First-principles data

Calculations on a Ti2TaAl3(110) slab (No. 47) (film thickness 9.2 Å) with optB86b-vdW yield a WF of 4.59 eV. Calculations on ordered HfMo0.5W0.5Fe4 (No. 156) with DFT-PBEsol (remark: doubtful) yield a net spin moment of 0.18 μB per atom. With PBE+D3(BJ), we obtain for an atomically thin sheet of ZnTiSb2 (No. 160) (1 ML) an average distance from each atom to its closest neighbor of 2.647 angstrom, a z_max − z_min of the atomic positions of 3.787 angstrom and a cell parameter a of 4.094 angstrom. Calculations on the (001) surface of CdHfO3 (C2/m) (14.1 Å film) with DFT (LDA) yield an E_vac − E_VBM of 6.51 eV. With PET-MAD-S 1.6+D3(BJ) (machine-learned potential), we obtain for an atomically thin sheet of ordered HfSe1.5S1.5 (No. 6) (2 layers thick) an energy of cleavage of 0.34 J/m². Calculations on ordered SrS0.25Se0.75 (No. 166) with PET-OMat-S (machine-learned potential) yield an average volume per atom of 30.4 Å3/atom. Calculations on ordered Cd0.8Zn0.2Se0.6S0.4 (No. 8) with PET-OMAD-S (machine-learned potential) yield a S-wave velocity of the polycrystalline material of 1.836 km s⁻¹ and a Debye characteristic temperature from elastic data of 209.1 K. With DFT (r2SCAN), we obtain for ordered Mg0.5Zn0.5O (No. 166) a cell parameter a of 3.001 angstrom, a lattice parameter c of 14.63 angstrom, a density of 5.315 g/cm^3, an average distance from each atom to its closest neighbor of 2.107 angstrom and a minimum atomic pair distance r_min of 2.096 angstrom. Calculations on MnVBi2 (P-3m1) with DFT (LDA) yield a density of states within about 0.2 eV of the Fermi energy of 0.969 states/eV per atom, a mean magnitude of the group velocity on the Fermi surface of 2.596 10⁵ m/s, a spin polarization P close to the Fermi level of 52.13 % and a largest local magnetic moment (spin contribution) of 3.927 μ_B. With PW91, we obtain for Sc4AlCu3 (Im-3m) a density of states within about 0.4 eV of the Fermi energy of 0.845 states/eV per atom. With PET-OMAD-S (machine-learned potential), we obtain for PbSiGe2 (No. 8) a Debye characteristic temperature from elastic data of 232.8 K. With PET-OMAD-S (machine-learned potential), we obtain for ordered BaI1.75Cl0.25 (No. 6) an enthalpy of formation of -2.03 eV atom⁻¹. With DFT-PBEsol, we obtain for the (110) surface of B2 LuAu (Pm-3m) (9.8 Å film) a surface energy σ of 1.18 J/m². Calculations on a C14 zirconium dialuminide(10-10) slab (No. 194) (film thickness 9.2 Å) with DFT-PBE yield a surface energy σ of 1.68 J/m². Calculations on a neutral N vacancy defect in Na5C3N6 (No. 229) (relative to the pure elements, supercell of 28 atoms) with DFT (r2SCAN) (remark: doubtful: it includes the strain energy of another functional's geometry) yield an energy of formation of -0.50 eV. With PBEsol+D3(BJ), we obtain for Ga5N2Sb2As (No. 5) (remark: doubtful) a density of states within about 0.4 eV of the Fermi energy of 0.022 states/eV per atom. With PBE+D3(BJ), we obtain for an atomically thin sheet of ordered FeSe0.5Te0.5 (No. 129) (1 ML) (remark: doubtful) a WF of 4.18 eV. With PBE+D3(BJ), we obtain for a Cl dopant on a Se site (next to 3 Sb) in SbVSe4 (No. 187) (Cl doping level: 6.25%) a density of states within about 0.4 eV of the Fermi energy of 0.531 states/eV per atom, a spin polarization P close to the Fermi level of -10.27 %, a total spin moment per cell of 3.793 μ_B and a largest local magnetic moment (spin contribution) of 0.987 μ_B. Calculations on a monoclinic indium digermanate(110) slab (film thickness 5.2 Å) with DFT (LDA) yield an E_vac − E_VBM of 7.71 eV. With DFT (r2SCAN), we obtain for a chalcopyrite silver indium ditelluride(110) slab (film thickness 4.6 Å) (remark: doubtful: it includes the strain energy of another functional's geometry) a surface energy σ of 0.26 J/m². With rigid-ion Morse (force field), we obtain for the (001) surface of theta-Al2O3 (C2/m) (10.9 Å film) a surface energy σ of 2.45 J/m². As measured, Al2O3 (phase not stated) has a mean surface energy of 0.905 J/m² (face). Calculations on a Ti dopant on a Bi site (site 2 of 2) in a sheet of GeBi2Te4 (1-in-8 replacement) with DFT (r2SCAN) (remark: doubtful) yield an electron affinity (EA) of 4.39 eV. With DFT-PBE, we obtain for a thin film exposing the (001) face of indium orthotantalate (InTaO4) (~8 Å thick) an E_vac − E_VBM of 6.57 eV. Calculations on the (010) surface of Ga3AlSb4 (Cm) (8.7 Å film) with PBE+D4 (remark: doubtful: it includes the strain energy of another functional's geometry) yield a surface energy σ of 0.69 J/m².